Simulation summary

Q: What does LDA give for GaSb (+0.75% uniaxial strain along [110])?
A: The ΔE vs. the undeformed cell is 0.427 meV per atom and the uniaxial stress (tension positive) is 0.648 GPa.